We ran MS2 on Pb2ZrRuO6 (space group C2/m) and found that its density of states within about 0.2 eV of the Fermi energy is 0.271 states/eV per atom, its degree of spin polarisation around EF is -99.91 % and its maximum spin magnetic moment on a single atom is 1.390 μ_B.
We ran PBEsol on ordered Ga₀.₅Al₁.₅O₃ (space group R3) (lattice fixed to that of ScAl₃O₆) and found that its conduction-band effective mass is 0.35 m_e.
When Hf1 O6 Sn1 Sr2 (space group C2/m) is calculated with MACE-MPA-0 (machine-learned potential), the atomic volume is 13.8 Å3/atom.
We ran PW91 on C1 Cl2 P2 Sr2 (space group C2/m) and found that its atomic volume is 27.5 Å3/atom.
We ran PBE on Al5 In1 Sb6 (space group P31m) ((101̄0) biaxial strain, ε = +1.2%) and found that its atomic volume is 31.7 Å3/atom.
We ran MACE-MPA-0 (machine-learned potential) on Pt1 Si1 Ti1 (space group Pnma) and found that its atomic volume is 15.0 Å3/atom.
We ran CHGNet 0.3.0 (machine-learned potential) on Pb2ZrTiO6 (space group P4mm) (-1.2% biaxial strain in the (001) plane) (remark: doubtful: it relaxed to a cell whose proportions differ from the given one's by over 8%) and found that its E(ε) − E(0) is 0.739 meV/atom and its avg. in-plane stress (+ = tension) is -0.105 GPa.
When In3GaTe2Se2 (space group P3m1) (+0.5% biaxial strain in the (0001) plane) is calculated with HSE06@PBE, the theoretical smallest valence-to-conduction band gap at the same k-point is 0.689 eV.
When Hf1 O6 Zr2 (space group P3̄m1) (pressurized to 5 GPa) is calculated with PBE, the hole effective mass (harmonic mean over directions) is 0.716 m_e.
We ran PBE+U on K1 Mn2 O3 (space group R3̄m) and found that its theoretical band gap on the k-point mesh, which may exceed the true gap (0 if below 0.1 eV) is 0.20 eV.
When Sc2InGa3N6 (space group Cm) is calculated with PBE (remark: doubtful), the hole effective mass (harmonic mean over directions) is 0.683 m_e.
When InGaO3 (space group Pm-3m) is calculated with revTPSS, the E_form is -1.18 eV per atom.
When In1 Mg5 (space group P6̄2m) (-0.75% uniaxial deformation along [0001]) is calculated with SCAN, the theoretical band gap Eg is 0.00 eV.
When Co1 Ni1 Pt2 Si4 (space group Pm) (pressurized to 6 GPa) is calculated with PBEsol, the atomic volume is 12.9 Å3/atom.
We ran MACE-MPA-0 (machine-learned potential) on Hf1 Nb1 O8 Zr2 (space group P4̄m2) ((110) biaxial strain, ε = -2%) and found that its atomic volume is 11.1 Å3/atom.
We ran r2SCAN on SnGeSi4 (space group P3m1) and found that its a-axis length is 4.004 Å, its unit-cell parameter c is 9.850 Å, its density ρ is 3.687 g/cm^3 and its mean NN distance is 2.412 Å.
When Ca2WMoO8 (space group C2) is calculated with optB88-vdW, the hole effective mass (harmonic mean over directions) is 3.443 m_e.
We ran LDA on Pb3SiO (space group Pm-3m) (on the lattice of Ba3SiO) (remark: doubtful) and found that its density of states within about 0.2 eV of the Fermi energy is 0.345 states/eV per atom.
When Co1 Fe2 Ni4 Pt1 (space group Pmmm) is calculated with EAM (force field), the bulk modulus is 173 GPa.
When Bi1 In1 N8 Sc6 (space group C2/m) is calculated with LDA, the atomic volume is 11.7 Å3/atom.
When As1 P1 Zn3 (space group P6̄m2) is calculated with SevenNet-l3i5 (machine-learned potential), the elastic modulus C44 is 12.99 GPa.
When MoReTe4 (space group P-6m2) is calculated with LDA (remark: doubtful: it includes the strain energy of another functional's geometry), the E_form is -0.05 eV per atom.
We ran PBEsol on Hf2ZrNbO8 (space group Pmm2) (-2% biaxial strain in the (001) plane) (remark: doubtful) and found that its E(ε) − E(0) is 17.31 meV/atom.
When Al2 Ga1 In3 P6 (space group P3m1) is calculated with PBE0@PBE, the theoretical band gap Eg is 2.32 eV.
We ran PBEsol on Li2FeNiO4 (space group I-4m2) (+1.6% biaxial strain in the (110) plane, other dimensions held) (remark: doubtful) and found that its density of states within about 0.2 eV of the Fermi energy is 0.563 states/eV per atom.
When Li2CoGeO4 (space group P2/m) is calculated with PBEsol, the density ρ is 4.936 g/cm^3, the mean NN distance is 1.974 Å, the a-axis length is 5.076 Å, the lattice constant b is 2.858 Å, the unit-cell parameter c is 5.189 Å and the cell angle beta (conventional cell) is 110.6 deg.
We ran PBE on VCrSe2 (space group C2/m) (-1% biaxial strain in the (001) plane) and found that its atomic volume is 17.9 Å3/atom.
We ran optB88-vdW on Cu1 F5 Li4 (space group I4/mmm) (remark: doubtful: it includes the strain energy of another functional's geometry) and found that its E_form is -2.69 eV per atom.
We ran RPBE on ordered Hf₀.₅Ti₀.₅VO₄ (space group P2) and found that its E_form is -2.65 eV per atom.
We ran MACE-MPA-0 (machine-learned potential) on Mn2 Te3 Zn1 (space group P3̄m1) and found that its atomic volume is 24.2 Å3/atom.
When ordered AlAs₀.₅P₀.₅ (space group P3m1) is calculated with PBEsol, the theoretical band gap Eg is 1.62 eV.
We ran PET-OMAD-S (machine-learned potential) on Ge2 Ta1 (space group Fddd) and found that its E_form is -0.31 eV per atom.